Crystal  Symmetry  Case  Method  Result  expt.
olivine-type Mg2SiS4  -  -  DFT-r2SCAN  number of electrons in occupied 3p states per Si atom 2.2; number of electrons in occupied 3p states per S atom 5.0; centre of gravity of the occupied S 3p states with respect to the top of the valence band -2.13 eV  -
Y2Ag2Al  Immm  -  DFT-r2SCAN  CIELAB lightness 82; CIELAB red-green coordinate a* 3; CIELAB b* (+ yellow, − blue) 11; chroma C* 12  -
BaLaCl5  C2/c  -  r²SCAN+rVV10  d_NN(La–Cl) 2.86 angstrom; d_NN(Ba–Cl) 3.17 angstrom  -
CsRb3Np2Te6  C2/m  -  r²SCAN+rVV10  mean atoms-in-molecules (AIM) basin volume for Cs 38.6 Å³; mean atoms-in-molecules (AIM) basin volume for Rb 31.6 Å³; mean atoms-in-molecules (AIM) basin volume for Np 23.5 Å³; mean atoms-in-molecules (AIM) basin volume for Te 52.6 Å³  -
FePt7Cu4  C2/m  -  DFT-r2SCAN  d_NN(Fe–Pt) 2.61 angstrom; nearest-neighbour spacing d(Cu–Cu) 2.64 angstrom; d_NN(Pt–Cu) 2.64 angstrom  -
RaAuO2  C2/m  -  DFT-r2SCAN  theoretical minimum direct band gap 1.64 eV; theoretical E_g^SOC 1.29 eV  -
NiSnSe  Pca21  -  DFT-r2SCAN  C44 41.3 GPa; C55 58.2 GPa; C66 43.3 GPa  -
ScZr2Zn2  Cmcm  -  DFT-r2SCAN  d_NN(Zr–Zn) 2.80 angstrom; d_NN(Sc–Zn) 2.88 angstrom  -
CaCo2Ga3  Cmcm  -  DFT-r2SCAN  plasma frequency ω_p 1.80 eV; RMS Fermi velocity 1.91 ×10⁵ m/s; product of resistivity and mean free path 32.1 ×10⁻¹⁶ Ω m²; ħω_p,min 1.41 eV; maximum plasma frequency 2.37 eV; ρλ along the most favorable axis 20.6 ×10⁻¹⁶ Ω m²  -
GdCo2B2  I4/mmm  155Gd Mössbauer spectrum  DFT-r2SCAN  δ(Gd) relative to the SmPd3 source 0.40 mm/s; Gd Mössbauer quadrupole coupling constant e²qQ -9.03 mm/s; Gd-site V_zz -20.5 ×10²¹ V/m²; η_Q(Gd) 0.00  -
Tl3Mn2ZrSe6  C2/m  -  r²SCAN+rVV10  number of electrons in occupied 6s states per Tl atom 1.8; occupied Tl 6s band center relative to the Fermi level -4.92 eV; number of electrons in occupied 6p states per Tl atom 1.0; number of electrons in occupied 3d states per Mn atom 5.3; occupied Mn 3d band center relative to the Fermi level -3.21 eV; number of electrons in occupied 4d states per Zr atom 2.6  -
CoSiF6·6H2O  P-1  -  r²SCAN+U+rVV10  E_hull 0.0 meV per atom; volumetric mass density 2.28 g/cm^3  CoSiF6(H2O)6 (phase not stated): density 2.087 g/cm³ (298 K)
BaLaMg2Rh  P4/mmm  -  DFT-r2SCAN  unscreened intraband plasma energy 3.83 eV; minimum unscreened plasma energy over polarizations 3.68 eV; energy of the lowest plasmon mode 11.06 eV; solar-weighted absorptance of an optically thick sample 50 %; daylight transmission at 10 nm thickness 33 %; energy width ΔE of the hyperbolic window 0.00 eV  -
CsRb2U2O7  Cmcm  -  DFT-HSE06  maximum absolute local magnetic moment on U (atomic-sphere integration) 0.83 Bohr magnetons  -
LaPtAs  P63/mmc  -  DFT-r2SCAN  imaginary dielectric function ε_2 (interband only) at 0.5 eV 21; imaginary dielectric function ε_2 (interband only) at 0.75 eV 14; imaginary dielectric function ε_2 (interband only) at 1 eV 9.8; imaginary dielectric function ε_2 (interband only) at 1.25 eV 18; imaginary dielectric function ε_2 (interband only) at 1.5 eV 21; imaginary dielectric function ε_2 (interband only) at 2 eV 16  -
CsCrP2S7  C2  -  DFT-r2SCAN  shear modulus μ 9.9 GPa; Young's modulus E 25.0 GPa; ν 0.26; volumetric mass density 2.72 g/cm^3; B 13.2 GPa; universal anisotropy 7.5  -
Ta2Ni3Al  P63/mmc  -  DFT-r2SCAN  ratio of absorption cross-section to particle volume for a small sphere suspended in water at wavelengths of 400 to 700 nm 13 μm²/μm³; ratio of absorption cross-section to particle volume for a small sphere suspended in water at wavelengths of 700 to 1350 nm 4.5 μm²/μm³  -
SrMg3In9  C2/m  -  DFT-r2SCAN  average QTAIM charge of Sr 1.38 e; average QTAIM charge of Mg 1.44 e; average QTAIM charge of In -0.63 e  -
Pd2AuZn6  P-62m  -  DFT-r2SCAN  ratio of absorption cross-section to particle volume for a small sphere suspended in water at wavelengths of 400 to 700 nm 21 μm²/μm³; ratio of absorption cross-section to particle volume for a small sphere suspended in water at wavelengths of 700 to 1350 nm 1.9 μm²/μm³  -
Mg4NiGa  C2/c  -  DFT-r2SCAN  theoretical VBM–CBM gap 0.00 eV  -
K2MgFeCl6  C2/m  -  DFT-HSE06  theoretical minimum direct band gap 4.01 eV  -
MnNi2PdPt  P21/m  -  DFT-r2SCAN  m(Mn) 3.88 Bohr magnetons; m(Pd) 0.25 Bohr magnetons; m(Pt) 0.32 Bohr magnetons  -
SrCaSbF2  I4mm  -  DFT-r2SCAN  real permittivity ε′ at 633 nm -0.81; imaginary permittivity ε″ at 633 nm 0.31  -
Sc4AsSe2  Cmcm  -  DFT-r2SCAN  plasma frequency ω_p 2.06 eV; RMS Fermi velocity 2.27 ×10⁵ m/s; product of resistivity and mean free path 28.3 ×10⁻¹⁶ Ω m²; ħω_p,min 1.84 eV; maximum plasma frequency 2.24 eV; ρλ along the most favorable axis 24.9 ×10⁻¹⁶ Ω m²  -